When interstitial F at the 60° dislocation with Burgers vector b = 1/2⟨110⟩ in Cu (Fm-3m) (Burgers vector 1/2⟨110⟩, line along ⟨110⟩, glide plane (111), one defect per 7.6 Å of line) is calculated with r²SCAN on PBEsol geometries (remark: this method missed its lab check), the binding energy to the dislocation (positive if they attract) is 1.14 eV.